Calculated properties

When a neutral Zr vacancy defect in zirconium silicon sulfide (space group P4/nmm) (24-atom cell, chemical potentials of the pure elements) is calculated with DFT-LDA, the ΔE<sub>f</sub> is 4.8 eV.
We ran r2SCAN meta-GGA on neutral As on the Ti site in TiCu<sub>4</sub>P<sub>2</sub>As<sub>2</sub> (space group P4/mmm) (36-atom cell, chemical potentials of the pure elements) (remark: doubtful: it includes the strain energy of another functional's geometry) and found that its ΔE<sub>f</sub> is 4.3 eV.
We ran DFT (PBEsol) on neutral Sb on the As site in Ga<sub>2</sub>InAsSb<sub>2</sub> (space group P3m1) (24-atom cell, chemical potentials of the pure elements) and found that its ΔE<sub>f</sub> is 0.1 eV.
When neutral antisite In on the Ga sublattice in monoclinic AlGaIn₂N₄ (space group Pm, monoclinic) (32-atom cell, from the pure elements) is calculated with DFT (PBE) (remark: doubtful: it includes the strain energy of another functional's geometry), the ΔE<sub>f</sub> is 2.0 eV.
We ran DFT (PBEsol) on a neutral As vacancy defect in TlSr<sub>2</sub>AsI<sub>2</sub> (space group P-6m2) (+0.75% biaxial strain in the (0001) plane of the ordered structure, 24-atom supercell, referenced to the pure elements) (remark: doubtful: it includes the strain energy of another functional's geometry) and found that its ΔE<sub>f</sub> is 1.9 eV.
When neutral H at an interstitial site in TiGeSi (space group Fdd2) (36-atom cell, chemical potentials of the pure elements) is calculated with DFT (PBEsol), the ΔE<sub>f</sub> is 0.2 eV.
When neutral Li at an interstitial site in modified spinel dimagnesium silicate (28-atom cell, chemical potentials of the pure elements) is calculated with PET-OMat-S (machine-learned potential), the ΔE<sub>f</sub> is 1.5 eV.
We ran MACE-MPA-0 (machine-learned potential) on a neutral N vacancy defect (site 2 of 2) in Ti<sub>4</sub>CN<sub>3</sub> (space group Cmmm) (32-atom cell, chemical potentials of the pure elements) and found that its ΔE<sub>f</sub> is 2.7 eV.
When a neutral O vacancy defect (site 2 of 6) in Zr<sub>3</sub>HfO<sub>8</sub> (space group Pmm2) (24-atom cell, chemical potentials of the pure elements) is calculated with DFT (PBEsol), the ΔE<sub>f</sub> is 6.0 eV.
We ran DFT (PBEsol) on neutral interstitial La in Bi<sub>3</sub>La<sub>5</sub> (space group P6<sub>3</sub>/mcm) (32-atom supercell, La-rich conditions) (remark: doubtful: it includes the strain energy of another functional's geometry) and found that its ΔE<sub>f</sub> is 1.6 eV.
We ran DFT (PBE) on a neutral Hf vacancy (14-fold site) in Hf10CuSn7 (space group P-31m) (36-atom cell, from the pure elements) and found that its ΔE<sub>f</sub> is 2.0 eV.
When a neutral Cs vacancy in CsCl (space group Cmmm) (under -3% of biaxial strain in the (110) plane, 32-atom cell, Cl-rich) is calculated with DFT-LDA, the ΔE<sub>f</sub> is 0.7 eV.
We ran PW91 on neutral interstitial Se in CdCu<sub>2</sub>SiSe<sub>4</sub> (space group I-4) (32-atom cell, chemical potentials of the pure elements) (remark: doubtful: it includes the strain energy of another functional's geometry) and found that its ΔE<sub>f</sub> is 2.4 eV.
We ran r²SCAN+SOC on a neutral Ti vacancy defect (site 1 of 2) in W<sub>3</sub>Ti<sub>3</sub>C<sub>5</sub> (space group Cm) (33-atom cell, chemical potentials of the pure elements) (remark: doubtful: it includes the strain energy of another functional's geometry) and found that its ΔE<sub>f</sub> is 4.8 eV.
We ran MACE-MPA-0+D3(BJ) (machine-learned potential) on neutral H at an interstitial site in MoWSe<sub>4</sub> (space group P-3m1) (36-atom cell, chemical potentials of the pure elements) and found that its ΔE<sub>f</sub> is 0.6 eV.
We ran DFT (PBEsol) on neutral interstitial Fe in FeLaSi (space group P4/nmm) (24-atom cell, chemical potentials of the pure elements) and found that its ΔE<sub>f</sub> is 1.7 eV.
We ran PET-OMat-S+D3(BJ) (machine-learned potential) on a neutral Se vacancy defect (next to 4 Cd) in ZnCd<sub>3</sub>S<sub>2</sub>Se<sub>2</sub> (space group P3m1) (32-atom cell, chemical potentials of the pure elements) and found that its ΔE<sub>f</sub> is 2.4 eV.
When a neutral Mn vacancy defect in NbMnLiO<sub>4</sub> (space group P4<sub>3</sub>22) (28-atom cell, chemical potentials of the pure elements) is calculated with DFT (PBE), the ΔE<sub>f</sub> is 1.6 eV.
When a neutral N vacancy defect in Hf<sub>4</sub>C<sub>3</sub>N (space group Pm-3m) (32-atom cell, chemical potentials of the pure elements) is calculated with DFT (PBE), the ΔE<sub>f</sub> is 3.8 eV.
We ran vdW-DF-C09 on a neutral O vacancy (site 1 of 2) in GeSiO4 (space group C2221) (24-atom cell, from the pure elements) (remark: doubtful: it includes the strain energy of another functional's geometry) and found that its ΔE<sub>f</sub> is 4.0 eV.
We ran WC on a neutral Ge vacancy (site 2 of 2) in SiGe (space group P63mc) (32-atom cell, Ge-rich) (remark: doubtful: it includes the strain energy of another functional's geometry) and found that its ΔE<sub>f</sub> is 2.1 eV.
When a neutral Cu interstitial in diamond-cubic Ge (space group Fd-3m) (32-atom cell, from the pure elements) is calculated with DFT (PBEsol) (remark: doubtful), the ΔE<sub>f</sub> is 1.7 eV.
We ran revPBE+D3(BJ) on a neutral Mg vacancy defect (6-fold site) in magnesium metagermanate (space group P1) (30-atom cell, chemical potentials of the pure elements) (remark: doubtful: it includes the strain energy of another functional's geometry) and found that its ΔE<sub>f</sub> is 7.4 eV.
When a neutral O vacancy defect (next to 2 Zr) in TiZrBa<sub>2</sub>O<sub>6</sub> (space group P4mm) (40-atom cell, chemical potentials of the pure elements) is calculated with DFT-LDA, the ΔE<sub>f</sub> is 7.0 eV.
When a neutral C vacancy defect (site 2 of 5) in Ti<sub>2</sub>Si<sub>3</sub>C<sub>5</sub> (space group P3m1) (30-atom cell, chemical potentials of the pure elements) is calculated with DFT (PBEsol) (remark: doubtful: it includes the strain energy of another functional's geometry), the ΔE<sub>f</sub> is 2.5 eV.
When a neutral Ta vacancy defect (site 1 of 2) in Ta<sub>2</sub>HfMgO<sub>8</sub> (space group C2) (24-atom cell, chemical potentials of the pure elements) is calculated with DFT (PBE), the ΔE<sub>f</sub> is 16.1 eV.
When a neutral Zr vacancy (next to 6 N) in HfZr4CN4 (space group C2/m) (30-atom cell, from the pure elements) is calculated with PET-OMAD-S (machine-learned potential), the ΔE<sub>f</sub> is 3.6 eV.
We ran DFT-LDA on a neutral O vacancy defect (next to 1 Ge) in Zr<sub>2</sub>GeSiO<sub>8</sub> (space group I-4) (24-atom cell, chemical potentials of the pure elements) (remark: doubtful: it includes the strain energy of another functional's geometry) and found that its ΔE<sub>f</sub> is 4.4 eV.
We ran r2SCAN meta-GGA on neutral interstitial Lu in GaIn<sub>2</sub>LuO<sub>6</sub> (space group R3) (40-atom cell, chemical potentials of the pure elements) and found that its ΔE<sub>f</sub> is 1.8 eV.
We ran PW91 on neutral Ge on the Hf site (site 2 of 2) in Hf<sub>2</sub>GeSiO<sub>8</sub> (space group I-4) (24-atom cell, chemical potentials of the pure elements) (remark: doubtful: it includes the strain energy of another functional's geometry) and found that its ΔE<sub>f</sub> is 7.8 eV.
When a neutral Si vacancy defect in titanium monosilicide (space group Cmmm) (32-atom supercell, Ti-rich conditions) is calculated with r2SCAN meta-GGA (remark: doubtful: it includes the strain energy of another functional's geometry), the ΔE<sub>f</sub> is 0.8 eV.
We ran MACE-MPA-0 (machine-learned potential) on neutral Li at an interstitial site in Ga<sub>2</sub>S<sub>2</sub>Te (space group I4<sub>1</sub>md) (30-atom cell, chemical potentials of the pure elements) and found that its ΔE<sub>f</sub> is -1.5 eV.